[revPBE] B4C2SeTe, ultrathin sheet (remark: doubtful: it includes the strain energy of another functional's geometry): alloy formation energy referenced to the corresponding B2CTe and B2CSe sheets = 8.303 meV atom⁻¹